Simulation summary

We ran r²SCAN on HSE06 geometries on an interstitial Fe atom (Feᵢ) in GaN (charge +2, spin 2, about Cs symmetry, nucleus: Ga with 4 N at 1.89 to 2.06 Å and 1 Fe at 2.52 Å, 2.52 Å from the atom with the most spin, mean of 2 alike) (remark: the isotropic part lacks core polarization; in a test radical the isotropic part was over 25% off the all-electron value) and found that its isotropic hyperfine parameter a(⁶⁹Ga) is -10.6 MHz and its ⁶⁹Ga anisotropic hyperfine parameter b (A∥ = a + 2b) is 0.74 MHz. We ran r²SCAN with HSE06 band edges on substitutional As on the O site (AsO) in tetragonal TiBaO₃ (1b site, 2-fold coordinated by Ti, average neighbour distance 2.05 Å, at the chemical potentials giving the lowest formation energy, μ_As = -0.18 eV and μ_O = -4.18 eV referenced to the elements) (remark: the perfect host is probably unstable at 0 K; an unsure finite-size correction; not checked against measurements) and found that its formation energy at the VBM for charge state +5 is -5.63 eV. When an O vacancy holding two H in amorphous In-Ga-Zn oxide (In:Ga:Zn = 3:1:2) (mean over sites) is calculated with HSE06 (relaxed in HSE06) (remark: a learned potential made the glass; not checked against measurements; in r2SCAN it would probably ionise first at some sites), the easiest single-hop barrier for hydrogen migration among the metal cations, charge state 0 is 0.73 eV. When P on Ga's site in zinc-blende GaP in F-43m (charge +2, atom: Ga with 4 P at 2.34 to 2.44 Å, 3.9 Å from the defect) is calculated with r²SCAN ΔSCF (remark: such values missed their lab check, which had only other elements), the Ga 2p binding energy shift with respect to the pristine bulk is 0.65 eV, the Ga 2p initial-state CLS vs. defect-free bulk is 0.66 eV and the screening contribution to the Ga 2p binding-energy shift with respect to the pristine crystal is -0.01 eV.